Formula & Symmetry & System & Method & Remark & Magnetization M [μB/atom] & experiment \\
\hline
vanadium(IV) selenide & R-3m & on the lattice of TaSe2 & LDA & - & 0.27 & - \\
InNi2Sn & P4/mmm & on the lattice of PdNi2Sn & SCAN+rVV10 & - & 0.00 & - \\
nickel metasilicate & R-3 & -0.75% uniaxial strain along [0001] & PBEsol+U & - & 0.40 & - \\
vanadyl molybdate & P4/n & - & LDA & - & 0.10 & - \\
V3GaO8 & Cm & -1.2% uniaxial strain along [010] & r²SCAN & - & 0.17 & - \\
Mg2Sc2MoWO8 & C2/m & +1.5% uniaxial strain along [010], other dimensions held & r²SCAN & not the ground state & 0.00 & - \\
GeVTe3 & R-3 & on the lattice of GeCrTe3 & rVV10 & - & 0.40 & - \\
TiVMoSnS8 & P2/m & - & PBEsol & - & 0.10 & - \\
D019 Mn3Ge & - & - & r2SCAN-L & - & 2.38 & Mn3Ge (D0_22, I4/mmm): saturation moment per atom = 0.23 μB (298 K, composition Mn3.4Ge) \\
CoPdNi4 & P3m1 & +2.4% uniaxial strain along [11-20], other dimensions held & PBEsol & - & 0.76 & - \\
Bi2CrAlO6 & R3 & on the lattice of Bi2CrGaO6 & r²SCAN & - & 0.30 & - \\
FeRh2In & P4/mmm & -1.5% uniaxial strain along [100] & HSE06 & - & 1.28 & - \\